Simulation summary

We ran r2SCAN+rVV10 on Au2GeV2Se4 [P21/c] and found that its energy of formation is -0.5 eV per atom.

We ran r2SCAN+rVV10 on C$_{28}$H$_{40}$Cl$_{4}$N$_{2}$Nb [P1] and found that its energy of formation is -0.2 eV per atom.

We ran r2SCAN on lanthanum neodymium nitride (LaNd$_{5}$N$_{6}$) [C2/m] and found that its energy of formation is -1.6 eV per atom.

When lanthanum palladium silicide (La$_{3}$Pd$_{2}$Si$_{3}$) [Cmcm] is calculated with r2SCAN, the energy of formation is -0.9 eV per atom.

We ran r2SCAN on half-Heusler IrMnSb and found that its energy of formation is -0.4 eV per atom.

We ran r2SCAN on Mg3Ag2 [I4/mmm] and found that its energy of formation is -0.2 eV per atom.

Experimentally, MnSn2 (I4/mcm) has a formation enthalpy of -27.4 kJ/mol, or -0.0947 eV/atom (tetragonal, 298 K). When manganese distannide [I4/mcm] is calculated with r2SCAN, the energy of formation is 0.0 eV per atom.

When Cs2Cu3CoF10 [P-1] is calculated with r2SCAN+U, the energy of formation is -2.3 eV per atom.

When C8H4F4N2O4 [C2/c] is calculated with r2SCAN+rVV10, the energy of formation is -0.5 eV per atom.

In the lab, N2H8S5 (phase not stated) shows a formation enthalpy of -69.4 kcal/mol, or -0.201 eV/atom (298 K). We ran r2SCAN+rVV10 on N$_{2}$H$_{8}$S$_{5}$ [P2$_{1}$/c] and found that its energy of formation is -0.3 eV per atom.

When indium gallium iodide (In$_{2}$GaI$_{3}$) [Immm] is calculated with r2SCAN+rVV10, the energy of formation is -0.4 eV per atom.

We ran r2SCAN on LaYGa2 [Fm-3m] and found that its energy of formation is -0.6 eV per atom.

When nickel gallium boride (Ni$_{10}$GaB$_{3}$) [Fm-3m] is calculated with r2SCAN, the energy of formation is -0.3 eV per atom.

When Ba2RhIrSn4 [Amm2] is calculated with r2SCAN, the energy of formation is -0.7 eV per atom.

We ran r2SCAN+U on strontium manganese gallium oxide (Sr$_{3}$Mn$_{2}$GaO$_{9}$) [P-3m1] and found that its energy of formation is -2.5 eV per atom.

We ran r2SCAN on Cu$_{5}$Sn intermetallic [F-43m] and found that its energy of formation is 0.1 eV per atom.

When Ta3SeBr6Cl [P3m1] is calculated with r2SCAN+rVV10, the energy of formation is -1.1 eV per atom.

We ran r2SCAN+U on silver copper fluoride (AgCu$_{5}$F$_{12}$) [P-1] and found that its energy of formation is -1.8 eV per atom.

We ran r2SCAN on LaGaSn$_{2}$ intermetallic [P4/mmm] and found that its energy of formation is -0.6 eV per atom.

When Ag$_{2}$GeSbS$_{4}$ [Pmn2$_{1}$] is calculated with r2SCAN, the energy of formation is -0.2 eV per atom.

When Zr$_{3}$Ru$_{2}$Zn intermetallic [P4/mmm] is calculated with r2SCAN, the energy of formation is -0.6 eV per atom.

We ran r2SCAN on RbPt2O3 [R-3m] and found that its energy of formation is -0.8 eV per atom.

When ZrAuAl intermetallic [P-62m] is calculated with r2SCAN, the energy of formation is -0.7 eV per atom.

When rubidium hexaboride [Pm-3m] is calculated with r2SCAN, the energy of formation is 0.0 eV per atom.

When LiInTeS4 [Imma] is calculated with r2SCAN, the energy of formation is -0.6 eV per atom.

When Cu6SnWS8 [P-4m2] is calculated with r2SCAN, the energy of formation is -0.4 eV per atom.

When scandium gallium tin nitride (Sc$_{4}$GaSnN) [Cmcm] is calculated with r2SCAN, the energy of formation is -1.1 eV per atom.

When Ca$_{3}$Au$_{4}$Al$_{4}$ intermetallic [I-43m] is calculated with r2SCAN, the energy of formation is -0.7 eV per atom.

We ran r2SCAN on Au$_{8}$Ga intermetallic [I4/mmm] and found that its energy of formation is 0.0 eV per atom.

We ran r2SCAN on La3Ni2Au4 [C2/m] and found that its energy of formation is -0.7 eV per atom.

We ran r2SCAN on Fr2RbInF6 [Fm-3m] and found that its energy of formation is -3.0 eV per atom.

We ran r2SCAN+rVV10 on potassium cerium indium selenide (KCeInSe$_{3}$) [P2$_{1}$/m] and found that its energy of formation is -1.5 eV per atom.